First-principles data

- Ti₂W₃C₂N₃ [P3m1], neutral W vacancy (VW) (site 2 of 3), 40-atom cell, from the pure elements: r²SCAN (remark: doubtful: the cell isn't fully relaxed) formation energy E_f 3.73 eV
- PtAu3 [R-3m], (11-20) surface, 5.7 Å film: LDA calculated band-gap energy 0.00 eV
- LaAg6Al6 [C2/m], neutral La interstitial, 26-atom cell, from the pure elements: PET-OMAD-S (machine-learned potential) formation energy E_f 2.73 eV
- Sn₃Ge₃Si [Cm], As substituting for Sn (AsSn) (site 5 of 6), 1 in 18: r²SCAN ΔE_sub 0.56 eV
- TaNbMoMn [P4mm], (110) surface, 13.2 Å film: HSE06 (remark: doubtful: the cells may be in different spin or electronic states, so their differences needn't come from the stated change) DOS near EF (about ±0.2 eV) 0.614 states/eV per atom
- Zr₄MnRh₃ [P4/mmm]: r²SCAN+SOC DOS near EF (about ±0.4 eV) 0.692 states/eV per atom
- Sr₂ZnIn₂ [C2/m], Li substituting for Zn (LiZn), 1 in 6: PBEsol DOS near EF (about ±0.4 eV) 0.692 states/eV per atom
- Zr₂Co₂Al [Immm]: r²SCAN DOS near EF (about ±0.4 eV) 0.836 states/eV per atom